crystal; space group; case; functional; remark; result; experiment
NiRu; R-3m; -; PBEsol; -; "crystallographic density Dx 11.03 g/cm^3; mean NN distance 2.556 Å; a-axis length 2.588 Å; c-axis length 12.44 Å; mean distance d_avg of the 12 nearest atoms from the Ru site 2.572 Å"; -
Al5GaP6; P3m1; -; PBE; -; "crystallographic density Dx 2.590 g/cm^3; mean NN distance 2.383 Å; a-axis length 3.894 Å; c-axis length 19.06 Å; mean distance d_avg of the 4 nearest atoms from the P site 2.384 Å"; -
CGePbSn; P3m1; -; rev-vdW-DF2; -; "crystallographic density Dx 7.367 g/cm^3; mean NN distance 2.454 Å; a-axis length 3.639 Å; c-axis length 16.14 Å; first-shell ⟨d⟩ at the Pb site 2.773 Å"; -
AlInO3; Pm-3m; -; PBEsol; -; "crystallographic density Dx 6.335 g/cm^3; mean NN distance 1.991 Å; a-axis length 3.678 Å; mean distance d_avg of the 12 nearest atoms from the In site 2.601 Å"; -
Co12Nb3W; P4/mmm; -; PBE; -; "crystallographic density Dx 10.24 g/cm^3; mean NN distance 2.537 Å; a-axis length 7.242 Å; c-axis length 3.618 Å; mean distance d_avg of the 12 nearest atoms from the W site 2.533 Å"; -
Cl6GaLiPd; P-31c; -; r2SCAN; -; "crystallographic density Dx 3.642 g/cm^3; mean NN distance 2.408 Å; a-axis length 6.133 Å; c-axis length 11.08 Å; mean distance d_avg of the 3 nearest atoms from the Cl site 2.464 Å"; -
C4SiTa3; P-43m; -; r2SCAN; -; "crystallographic density Dx 9.749 g/cm^3; mean NN distance 1.984 Å; a-axis length 4.724 Å; mean distance d_avg of the 4 nearest atoms from the Ta site 2.091 Å"; -
Ga3Ir4Si; Im-3m; -; PBEsol; -; "crystallographic density Dx 15.36 g/cm^3; mean NN distance 2.605 Å; a-axis length 6.015 Å; mean distance d_avg of the 8 nearest atoms from the Si site 2.605 Å"; -
CFe3Ni; Pm-3m; -; PBEsol; -; "crystallographic density Dx 7.852 g/cm^3; mean NN distance 2.000 Å; a-axis length 3.693 Å; mean distance d_avg of the 6 nearest atoms from the C site 1.847 Å"; -
cubic HfO3Pb; Pm-3m; -; PBE; -; "crystallographic density Dx 9.976 g/cm^3; mean NN distance 2.254 Å; a-axis length 4.164 Å; mean distance d_avg of the 6 nearest atoms from the Hf site 2.082 Å"; -
Co2N3; P-3m1; -; PBEsol; -; "crystallographic density Dx 6.588 g/cm^3; mean NN distance 1.650 Å; a-axis length 2.748 Å; c-axis length 6.162 Å; mean distance d_avg of the 6 nearest atoms from the Co site 2.016 Å"; -
GeO3Ti; P4mm; -; PBE; -; "crystallographic density Dx 4.236 g/cm^3; mean NN distance 1.914 Å; a-axis length 3.750 Å; c-axis length 4.698 Å; mean distance d_avg of the 4 nearest atoms from the Ge site 2.206 Å"; -
SiSn; P63/mmc; -; PBE; -; "crystallographic density Dx 5.329 g/cm^3; mean NN distance 2.849 Å; a-axis length 3.852 Å; c-axis length 7.119 Å; shortest interatomic distance involving Sn 2.849 Å"; -
TiMoNi4; F-43m; -; PBEsol; -; "crystallographic density Dx 8.756 g/cm^3; mean NN distance 2.463 Å; a-axis length 6.598 Å; mean distance d_avg of the 6 nearest atoms from the Ni site 2.333 Å"; -
Sr2ZrHfO6; P4mm; -; PBEsol; -; "crystallographic density Dx 6.427 g/cm^3; mean NN distance 2.171 Å; a-axis length 4.106 Å; c-axis length 8.291 Å; mean distance d_avg of the 6 nearest atoms from the Hf site 2.058 Å"; -
Mn2PdPt; P4mm; -; PBE; not the ground state; "crystallographic density Dx 11.98 g/cm^3; a-axis length 2.840 Å; mean distance d_avg of the 12 nearest atoms from the Mn site 2.686 Å"; -
anatase HfO2; I41/amd; -; PBEsol; -; "crystallographic density Dx 8.368 g/cm^3; mean NN distance 2.055 Å; a-axis length 3.984 Å; c-axis length 10.53 Å; shortest interatomic distance involving Hf 2.055 Å"; HfO2 (tetragonal, P42/nmc): density = 10 g/cm³ (high-temperature form)
B3 AlAs; -; under biaxial strain of +0.8% in the (110) plane; r2SCAN; -; "crystallographic density Dx 3.659 g/cm^3; mean NN distance 2.463 Å; minimum first-shell coordination distance d_min of Al 2.463 Å; distance from Al to its farthest first-shell neighbor 2.472 Å; strain component in the direction normal to (110) -0.446 %"; unstrained AlAs (F-43m): density = 3.72 g/cm³
CSn9; I-4; -; r2SCAN; -; "crystallographic density Dx 5.913 g/cm^3; mean NN distance 2.527 Å; a-axis length 9.831 Å; c-axis length 6.279 Å"; -
AlGaPbTe4; I222; -; PBE; -; "crystallographic density Dx 5.879 g/cm^3; mean NN distance 2.775 Å; a-axis length 6.730 Å; unit cell dimension b 8.254 Å; c-axis length 8.281 Å; mean distance d_avg of the 8 nearest atoms from the Pb site 3.479 Å"; -
NiSbS; P213; +1.6% biaxial strain in the (001) plane; PBEsol; -; "crystallographic density Dx 6.865 g/cm^3; mean NN distance 2.395 Å; minimum first-shell coordination distance d_min of S 2.324 Å; distance from S to its farthest first-shell neighbor 2.564 Å; strain component in the direction normal to (001) -0.963 %"; unstrained NiSbS (ullmannite, P213): density = 6.65 g/cm³ (specific gravity of mineral)
AgDyO2; I41/amd; -; PBE; -; "crystallographic density Dx 8.469 g/cm^3; mean NN distance 2.334 Å; a-axis length 4.572 Å; c-axis length 11.34 Å; mean distance d_avg of the 6 nearest atoms from the Dy site 2.338 Å"; -
Se2Sn3Te4; P3m1; -; PBE+D3(BJ); -; "crystallographic density Dx 6.712 g/cm^3; mean NN distance 2.941 Å; a-axis length 4.177 Å; c-axis length 16.77 Å; mean distance d_avg of the 6 nearest atoms from the Sn site 2.957 Å"; -
CrFeGe; P63/mmc; -; PBEsol; -; "crystallographic density Dx 8.070 g/cm^3; mean NN distance 2.427 Å; a-axis length 4.161 Å; c-axis length 4.954 Å; mean distance d_avg of the 11 nearest atoms from the Cr site 2.580 Å"; -